DFT results

With ωB97M-V//ωB97X-D3(BJ), we obtain for gaseous YCl3(OH2) (name: aquatrichloroyttrium) a change in the cation's energy on relaxing from the neutral's geometry of -1.08 eV and a change in the anion's energy on relaxing from the neutral's geometry of -0.33 eV.

Calculations on gaseous SiEt(OMe)2 (name: ethyldimethoxosilicon) with ωB97M-V//ωB97X-D3(BJ) yield a change in the cation's energy on relaxing from the neutral's geometry of -1.37 eV and a change in the anion's energy on relaxing from the neutral's geometry of -0.76 eV.

Calculations on gaseous Al(NMe2) (name: (dimethylamido)aluminium) with ωB97M-V//ωB97X-D3(BJ) yield a change in the cation's energy on relaxing from the neutral's geometry of -0.52 eV.

Calculations on gaseous SrCp (name: (cyclopentadienyl)strontium) with ωB97M-V//ωB97X-D3(BJ) yield a change in the cation's energy on relaxing from the neutral's geometry of -0.06 eV and a change in the anion's energy on relaxing from the neutral's geometry of -0.08 eV.